According to vdW-DF-cx, HfTaTi2Si4 (No. 47) (remark: doubtful: it includes the strain energy of another functional's geometry) has a ΔH_f of -0.5 eV per atom.
According to DFT-PBE, Heusler CuNi2Sn has a D_calc of 9.253 g/cm3, a mean nearest-neighbor separation of 2.594 Å, a lattice parameter along the a axis of 5.992 Å and an average distance from the Cu site to its 8 nearest neighbors of 2.594 Å. Experiment gives it a = 5.934 Å (D0_3).
At the rev-vdW-DF2 level, ScGe2SbTe5 (No. 156) (+1% biaxial strain in the (0001) plane) shows a lattice parameter along the a axis of 4.256 Å, a c-axis length of 16.93 Å, a D_calc of 5.940 g/cm3, a mean nearest-neighbor separation of 2.942 Å, a minimum first-shell distance around Sc of 2.896 Å and a longest Sc bond length in the first coordination shell of 3.026 Å.
According to MACE-MPA-0 (machine-learned potential), HfCr2N3 (No. 139) has a V/N of 10 Å³/atom.
According to DFT-PBE, LiPtF6 (No. 148) (-0.75% biaxial strain in the (0001) plane) has an electronic density of states near the Fermi level (within about 0.2 eV) of 0.975 states/eV per atom, a strain energy of 0.079 meV per atom and an avg. in-plane stress (+ = tension) of -0.188 GPa.
According to DFT-PBE, Sn3Si2GeO12 (No. 3) (at 10 GPa) (remark: doubtful) has a direction-averaged hole mass m_h (harmonic mean) of 5.009 m₀.
At the PBE+U level, Eu2IrZn2Al9 (Cmcm) shows a lattice parameter along the a axis of 14.21 Å, a cell parameter along the b axis of 7.639 Å and a c-axis length of 9.568 Å.
According to PET-MAD-S 1.6 (machine-learned potential), 4H-Ge (P63/mmc) (+3.6% shear strain between [1-100] and [11-20]) has a strain energy of 3.302 meV per atom and a shear stress component of 1.324 GPa.